An In atom (bonded to 6 O at 2.10 to 2.25 Å) in amorphous InGaZnO4 of low density (4.75 g/cm³) (defect-free, quenched sample 6) was studied in r2SCAN with semicore states (remark: such values missed their lab check, which had only other elements; a learned potential made the glass), where its ¹¹⁵In nuclear quadrupole coupling constant (C_Q) equals -163 MHz.